First-principles data

## (111)-oriented bixbyite In<sub>2</sub>O<sub>3</sub> with a bare surface, surface O atom (bonded to Mo of the adsorbate; 3.4 Å above the adsorbate-free surface's top heavy atom) beside reacted MoF6 (split into F5MoO (with O from the slab, on In) and F (on In)), coverage = 0.56/nm2
PBEsol ΔSCF on r2SCAN+rVV10 geometries results
remark: its lab check passed, but had no case like this; other products may be lower; less sure, as electrons probably drifted into a level that the hole pulls down
BE(O 1s) relative to E<sub>vac</sub> of the surface prior to adsorption (single-line experimental calibration): 537.26 eV
O 1s BE shift from the substrate signal: 2.15 eV

## H/Si(111) (1 ML, one H on each top Si), surface Si atom (bonded to H and 3 Si; 0.8 Å below the adsorbate-free surface's top heavy atom) beside reacted Br2 (split into 2 × Br (on Si)), coverage = 0.87/nm2
r2SCAN ΔSCF on r2SCAN+rVV10 geometries results
remark: its lab check passed, but had no case like this; other products may be lower
BE(Si 2p3/2) relative to E<sub>vac</sub> of the surface prior to adsorption (single-line experimental calibration): 103.98 eV
Si 2p3/2 BE shift from the substrate signal: -0.01 eV
initial-state term of ΔE<sub>B</sub>(Si 2p3/2) relative to the substrate line: -0.19 eV
Si 2p3/2 core-level shift from the substrate line (final-state part only): 0.18 eV

## SiH<sub>3</sub>CH<sub>3</sub> on TaSi<sub>2</sub>(10-12) with Si termination and an I precoverage of 6.5 per nm², 1.53 nm² of surface per periodic cell
RPBE//rev-vdW-DF2 results
remark: a rough estimate, and no saddle; the path's top lies elsewhere
penetration energy of the molecule through the preadsorbed layer vs. gas phase: 2.65 eV

## amorphous In-Ga oxide (In:Ga = 2:1), O atom (bonded to 1 In and 2 Ga at 1.98 to 2.05 Å), defect-free, quenched sample 8
HSE06 on r2SCAN geometries results
remark: such values missed their lab check; a learned potential made the glass
oxygen-17 quadrupolar coupling C_Q: 5.43 MHz

## 6-atom Pd cluster on α-cristobalite SiO<sub>2</sub>(101) at 4.9 F nm⁻², putative global minimum, unreacted with the surface
DFT (PBEsol) results
remark: the same calculation in r2SCAN+rVV10 missed its lab check; includes a change of depth between the clusters
E<sub>frag</sub> (4 + 2 atoms, fragments adsorbed): 3.22 eV

## Ru atom inserted into amorphous GeO<sub>2</sub>, total cell charge 0, mean over cells of the lowest-energy site
HSE06 on r2SCAN geometries results
remark: not checked against measurements; a learned potential made the glass
solution energy relative to an isolated Ru atom: -2.78 eV

## short-circuited IrO<sub>2</sub>(110)/P4mm-PbTiO<sub>3</sub>(001)/IrO<sub>2</sub>(110) heterostructure with O-terminated IrO<sub>2</sub> at both interfaces, 11 cation planes thick, ending in TiO2, rutile IrO2 strained to fit the film, abrupt single-domain model, at the interface that the polarization points toward
r2SCAN+rVV10 results
remark: not checked against measurements; an electrode reconstructed; the film reconstructed here
number of contacts per unit area between film Pb and electrode O atoms: 1.3 per nm²
closest Pb(film)···O(electrode) contact: 2.53 Å
avg. contact length, film Pb to electrode O: 2.53 Å
number of contacts per unit area between film Pb and electrode Ir atoms: 1.3 per nm²
closest Pb(film)···Ir(electrode) contact: 2.71 Å
avg. contact length, film Pb to electrode Ir: 2.71 Å

## reaction [Bi(C<sub>6</sub>H<sub>5</sub>N<sub>3</sub>)(H<sub>2</sub>O)<sub>8</sub>]³⁺ = [Bi(C<sub>6</sub>H<sub>5</sub>N<sub>3</sub>)(OH)(H<sub>2</sub>O)<sub>6</sub>]²⁺ + H<sub>2</sub>O + H⁺ in water, ligand, in any protonation state: benzotriazole
r2SCAN-D4/SMD//B3LYP-D4 with no outer waters and a literature proton hydration energy results
remark: the same calculation in ωB97M-V/SMD missed its lab check; the method's mean absolute error on like measurements is 4.0 log units
acid dissociation exponent at 25 °C: 1.2

## wurtzite AlN with Ca on 8.33% of the cation sites and Hf on 8.33% of the cation sites, (0001) film at -3% biaxial strain, one quasi-random Al40Ca4Hf4N48 cell, uniform polarization reversal through the layered hexagonal structure
HSE06 on r2SCAN+rVV10 geometries results
remark: not checked against measurements
polarization switching barrier: 584.9 meV per formula unit

## InAl<sub>7</sub>N<sub>8</sub> (space group Cm, #8), Ce<sub>In</sub>, atomically ordered alloy
HSE06 hybrid DFT results
remark: not checked against measurements
ZPL for capture of a valence-band hole (initial charge state 0): 2.63 eV
reorganization energy for hole capture by the q = 0 defect: 0.72 eV
mean phonon energy ħω for hole capture at q = 0: 86 meV
HR factor S, lower limit (h⁺ capture, charge state 0): 8.4
classical barrier ΔE<sub>b</sub> for non-radiative hole capture in the 0 charge state: 1.26 eV
free-to-bound emission peak (radiative hole capture, initial q = 0): 1.91 eV

## Al(CH<sub>3</sub>)<sub>2</sub> adsorbed on Al/Cu-terminated η2-CuAl(001) (axes b < c < a)
RPBE//rev-vdW-DF2 results
remark: the same calculation in rev-vdW-DF2 missed its lab check
formation energy w.r.t. Al(s) + CH<sub>4</sub>(g) + H<sub>2</sub>(g): 1.18 eV

## Rh (space group Fm-3m, #225), random substitution of rhodium by zirconium, 12.0 defects per 100 lattice sites
DFT (PBEsol) results
typical Zr–Zr nearest-neighbor distance: 3.01 Å
typical interatomic distance from zirconium to the closest rhodium atom: 2.64 Å
typical Rh–Rh nearest-neighbor distance: 2.65 Å

## TiSi (space group Pnma), La on Ti's site
optB86b-vdW on r2SCAN geometries results
remark: not checked against measurements
La impurity formation energy, referenced to bulk La and bulk Ti: 3.05 eV

## Si<sub>3</sub>Ge in the P-4m2 structure with 0.521% substitution of Si by As (1.9×10²⁰ cm⁻³), ordered alloy, periodic array of neutral dopants, site beside 2 Si and 2 Ge, at the undoped r2SCAN lattice, a competing form, moved to the site beside 4 Si, site symmetry -42m
r2SCAN meta-GGA results
remark: not checked against measurements
relative energy versus the ground-state form with site point symmetry mm2: 0.04 eV
average distance from As to its nearest neighbors: 2.431 Å
displacement of the As atom from its ideal lattice site: 0.00 Å

## bilayer of GaSe-type GaInSe2 (Se-In-Ga-Se from the bottom) on SnSe2 in AbC AbbA stacking, stacking sequence read from the bottom up, capital letters denote anions, lattice-matched by strain
HSE06-D3(BJ) on r2SCAN+rVV10 geometries results
remark: not checked against measurements
electrostatic potential step Δφ across the slab (vacuum above minus below): 311.1 mV

## surface reaction N<sub>2</sub>O* → NO* + N* over Ir(111) at a Me-amd coverage of 2.5 per nm², 1.61 nm² cell, Me-amd: N,N'-dimethylacetamidinate
harmonic transition-state theory on r2SCAN+rVV10//rev-vdW-DF2 results
remark: the same calculation in rev-vdW-DF2 missed its lab check on clean surfaces' barriers; the barrier may be too high, as the path starts above the reactants' lowest state
decadic logarithm of the forward rate coefficient in s⁻¹ at 200 °C: 5.8
decadic logarithm of the forward rate coefficient in s⁻¹ at 300 °C: 7.0
decadic logarithm of the forward rate coefficient in s⁻¹ at 400 °C: 7.9
lg(k<sub>rev</sub>/s⁻¹) at 300 °C, site-normalised, unit coverages: -3.0
common logarithm of the reaction probability per surface collision from the gas phase at 300 °C, layer blocking not included: 0.0

## bare Ru(0001), band of the antisymmetric C-H stretch of CH3 bonded to N (2 modes per cell) at the reacting site before the step SiMe3* → SiMe2* + Me* (earlier: SiMe3(NMe2) dissociates at its bond to NMe2), 1.0 nm² cell
DFT (PBEsol) results
mean bond length ⟨r⟩ of the stretching bonds: 1.110 Å

## a-GaZnO (Ga:Zn = 5:1), Ga atom (bonded to 6 O; to 5 O without the defect; 3.97 Å from the defect) at interstitial H (charge -1; as a hydroxyl; nearest metals Ga at 2.4 Å, Ga at 2.5 Å, Ga at 2.5 Å, Ga at 2.6 Å and Zn at 2.6 Å)
r2SCAN meta-GGA results
remark: such values missed their lab check; a learned potential made the glass; metals trap two of the electrons; includes a lasting rearrangement of the glass
NQCC C_Q for Ga-71: -16.6 MHz
η (EFG): 0.48

## β-Ga2O3 (space group C2/m), Sr on Ga's site, charge +2, spin 3/2, on the Ga site with 6 O at a mean 2.00 Å, about Cs symmetry, nucleus: Sr with 7 O at 2.33 to 2.76 Å, part of the defect, 2.38 Å from the atom with the most spin
r2SCAN on HSE06 geometries results
remark: a lower, rearranged state exists; a state with opposed spins is lower; the ground state is unsure; the isotropic part lacks core polarization
strontium-87 Fermi-contact hyperfine coupling: -3.63 MHz
axial hyperfine constant b(⁸⁷Sr) (with A∥ = a + 2b): -1.55 MHz

## wurtzite AlN, Ti<sub>Al</sub>-H<sub>i</sub>, charge -1, spin 1/2, about Cs symmetry, nucleus: Al with 4 N at 1.83 to 1.91 Å, 3.17 Å from the atom with the most spin, mean of 2 alike
HSE06 hybrid DFT results
remark: the isotropic part lacks core polarization
²⁷Al isotropic hyperfine coupling constant: 23.2 MHz
²⁷Al anisotropic hyperfine constant b (A∥ = a + 2b): 1.45 MHz

## HCl adsorbed on a MnP-type RhSi(011) slab (axes b < a < c), Si-terminated and precovered with 8.8 Cl per nm², 1.58 nm² of surface per periodic cell
r2SCAN+rVV10//rev-vdW-DF2 results
remark: the same calculation in rev-vdW-DF2 missed its lab check on clean surfaces
surface binding energy of the adsorbate, E<sub>b</sub> (negative if bound): -0.29 eV

## a Ga vacancy near the interface of Al2O3 on Ga-terminated GaAs(001), 0.1 Å into the GaAs from interface 1, the upper cation-terminated (001) face of GaAs against Al2O3, at a site bonded to 2 As + 3 O
TASK results
remark: one site in one model; includes a wider rearrangement of the stack; not converged with the cell's size; the same calculation in HSE06 missed its lab check
spacing of the (q/q−1) and (q+1/q) charge transition levels, U_eff = ε(q/q−1) − ε(q+1/q), at q = -1: 0.64 eV
spacing of the (q/q−1) and (q+1/q) charge transition levels, U_eff = ε(q/q−1) − ε(q+1/q), at q = -2: -0.23 eV

## gas-phase dissociative electron attachment e⁻ + Sc(NHMe)3 → Sc(NHMe)2⁻ + NHMe
CCSD(T)//ωB97X-D3(BJ) results
remark: not checked against measurements
minimum energy thermochemically required for the reaction at 0 K: 3.28 eV

## bare (111)-oriented copper surface, N atom (bonded to H, C and Si) of intact adsorbed SiH2(NHtBu)2, coverage = 0.67/nm2
r2SCAN ΔSCF on r2SCAN+rVV10 geometries results
remark: its lab check passed, but had no case like this
N 1s binding energy (referenced to the Fermi level, calibrated to one measured line): 398.29 eV